DFT results

cubic Sc$_2$PdCu (Fm-3m) by r²SCAN -> E$_f$ -0.58 eV per atom